| compound | symmetry | functional | electronic DOS in a window of about ±0.4 eV centered on the Fermi energy [states/eV per atom] |
|---|---|---|---|
| SrCd6Zn4 | P-6m2 | vdW-DF-C09 | 0.280 |